When the reaction in which H₂O₂ in water oxidizes the silicon–tin bond of the SiGeSn model cluster SiH₃-SnH₃ (3 extra explicit H2O, [etchant] = 1 M, multistep oxidation pathway) is calculated with ωB97M-V/SMD//B3LYP-D4 (remark: this method missed its lab check), the gas-phase electronic part of the Gibbs energy barrier at 25 °C is 115.2 kJ/mol, the continuum solvation part of the Gibbs energy barrier at 25 °C is -34.5 kJ/mol, the zero-point part of the Gibbs energy barrier at 25 °C is -5.5 kJ/mol, the thermal enthalpy part of the Gibbs energy barrier at 25 °C is -0.7 kJ/mol and the entropic (-TΔS) part of the Gibbs energy barrier at 25 °C is 45.7 kJ/mol.

When a CuInP2S6-type monolayer of CuInP2Se6 in its polar form (the polar form is taken with its dipole pointing up, in an applied vertical field D/ε0, positive upward, atoms held fixed) is calculated with DFT-LDA (remark: not checked against measurements), the out-of-plane electronic polarizability per area over ε0 (slope of the potential step against the field) is 5.56 Å.

When the dissociation of HfCl₃I into HfCl₂I and Cl in the gas phase is calculated with PBE0-D3(BJ)//ωB97X-D3(BJ) (remark: not checked against measurements), the bond dissociation energy at 0 K is 5.18 eV.

We ran harmonic transition-state theory on rev-vdW-DF2 on the reaction Rh(acac)(cod)* + H* → Rh(cod)* + Hacac* on Rh(111) (Hacac: acetylacetone (enol), acac: acetylacetonate, cod: 1,5-cyclooctadiene) (remark: this method missed its lab check on barriers; the path may rise further; a lower path, on which other bonds change too, may exist; only an estimate, as no saddle converged) and found that its log10 of the forward rate constant in s⁻¹ (200 °C, per site at unit coverages) is -1.3, its log10 of the forward rate constant in s⁻¹ (300 °C, per site at unit coverages) is 1.6, its log10 of the forward rate constant in s⁻¹ (400 °C, per site at unit coverages) is 3.6 and its log10 of the backward rate constant in s⁻¹ (300 °C, per site at unit coverages) is 2.7.